Q: What does PET-MAD-S 1.6 (machine-learned potential) give for ZrTi7N4 (space group Amm2) (-3% uniaxial strain along [001])?
A: The strain energy is 13.71 meV/atom and the uniaxial stress (tension positive) is -11.81 GPa.

Q: What does GFN1-xTB (tight binding) give for GeBi4Te7 (space group P-3m1) (-1% uniaxial strain along [0001])?
A: The strain energy is 0.285 meV/atom and the uniaxial stress (tension positive) is -0.316 GPa.

Q: What does PBEsol+D3(BJ) give for mercury sulfide (space group P6_3mc, hexagonal) (+0.75% biaxial strain in the (0001) plane)?
A: The strain energy is 0.765 meV/atom and the ⟨σ_∥⟩ (tension positive) is 0.688 GPa.

Task: estimate the rev-vdW-DF2 result for Sn8C7Ge (space group P3m1, trigonal) (+0.8% biaxial strain in the (0001) plane) (remark: doubtful).
Answer: strain energy 1.581 meV/atom

Q: What does PBEsol give for cooperite (platinum(II) sulfide) (+1.5% biaxial strain in the (100) plane)?
A: The strain energy is 7.543 meV/atom and the ⟨σ_∥⟩ (tension positive) is 4.366 GPa.

Task: estimate the r2SCAN result for Zr2HfSr3O9 (space group P4/mmm, tetragonal) (+1% uniaxial strain along [001]).
Answer: strain energy 1.297 meV/atom and uniaxial stress (tension positive) 3.083 GPa

Q: What does PBEsol give for GeSi3 (space group Fmm2) (-1.5% uniaxial strain along [001])?
A: The strain energy is 1.281 meV/atom and the uniaxial stress (tension positive) is -1.234 GPa.

Task: estimate the PET-OMat-S (machine-learned potential) result for FeMgO2 (space group R-3m, rhombohedral) (+1.6% biaxial strain in the (0001) plane).
Answer: strain energy 4.580 meV/atom and ⟨σ_∥⟩ (tension positive) 4.519 GPa

Task: estimate the LDA result for SbAsP2 (space group P1, triclinic) (+6.75% shear strain between [010] and [100]).
Answer: strain energy 21.62 meV/atom and τ_shear 4.695 GPa

Task: estimate the PBEsol result for W2InCuO8 (space group C2/c, monoclinic) (+0.5% biaxial strain in the (001) plane).
Answer: strain energy 0.222 meV/atom and ⟨σ_∥⟩ (tension positive) 0.956 GPa

Task: estimate the non-SCC DFTB (tight binding) result for orthorhombic tridymite (SiO2) (space group C2221) (+1% uniaxial strain along [010]).
Answer: strain energy 0.334 meV/atom and uniaxial stress (tension positive) 0.792 GPa

Task: estimate the MACE-MPA-0 (machine-learned potential) result for RuPdGe2 (space group P21) (-1.2% biaxial strain in the (001) plane).
Answer: strain energy 2.471 meV/atom and ⟨σ_∥⟩ (tension positive) -2.239 GPa

Q: What does GFN1-xTB (tight binding) give for Ti3CN2 (space group P-3m1, trigonal) (+1.5% biaxial strain in the (0001) plane)?
A: The strain energy is 5.811 meV/atom and the ⟨σ_∥⟩ (tension positive) is 6.199 GPa.

Task: estimate the Stillinger-Weber (force field) result for HgCdSeTe (space group Pmm2, orthorhombic) (+1.8% shear strain between [001] and [010]).
Answer: strain energy 0.753 meV/atom and τ_shear 0.417 GPa

Q: What does PBEsol give for LuBa2Cu3O6 (space group P4/mmm) (-2.4% biaxial strain in the (001) plane, other dimensions held)?
A: The strain energy is 18.27 meV/atom and the ⟨σ_∥⟩ (tension positive) is -9.334 GPa.

Q: What does PET-OMAD-S (machine-learned potential) give for SnIn2Bi3Au3 (space group P3m1, trigonal) (+3% biaxial strain in the (0001) plane)?
A: The strain energy is 4.130 meV/atom and the ⟨σ_∥⟩ (tension positive) is 0.781 GPa.

Q: What does r2SCAN give for Mg2ZnO3 (space group P-3m1) (-3.6% uniaxial strain along [0001])?
A: The strain energy is 12.11 meV/atom and the uniaxial stress (tension positive) is -11.27 GPa.

Task: estimate the PET-MAD-S 1.6 (machine-learned potential) result for cubic Hf3N4 (space group I-43d) (+1% biaxial strain in the (111) plane).
Answer: strain energy 1.724 meV/atom and ⟨σ_∥⟩ (tension positive) 2.558 GPa

Task: estimate the PET-MAD-S 1.6 (machine-learned potential) result for NbTaTi2N4 (space group P2/m, monoclinic) (+3.6% shear strain between [001] and [010]).
Answer: strain energy 5.511 meV/atom and τ_shear 4.867 GPa

Task: estimate the LDA result for Pb8S2Se3Te3 (space group Pmm2) (+2% uniaxial strain along [001], other dimensions held).
Answer: strain energy 2.654 meV/atom and uniaxial stress (tension positive) 1.390 GPa

Task: estimate the LDA result for SnSSe (space group R3m) (+1.6% uniaxial strain along [1-100]).
Answer: strain energy 1.201 meV/atom and uniaxial stress (tension positive) 1.052 GPa

Task: estimate the WC result for CuPt-ordered In0.5Ga0.5Sb (space group R3m, rhombohedral) (+1.5% biaxial strain in the (0001) plane).
Answer: strain energy 4.207 meV/atom and ⟨σ_∥⟩ (tension positive) 1.343 GPa

Q: What does r2SCAN give for ZrCo6Ge3Si3 (space group P-6m2) (+2.4% biaxial strain in the (0001) plane)?
A: The strain energy is 14.68 meV/atom and the ⟨σ_∥⟩ (tension positive) is 7.678 GPa.

Task: estimate the PET-MAD-S 1.6 (machine-learned potential) result for Ga2BaH2 (space group P-3m1, trigonal) (-1.5% uniaxial strain along [0001]).
Answer: strain energy 0.648 meV/atom and uniaxial stress (tension positive) -0.820 GPa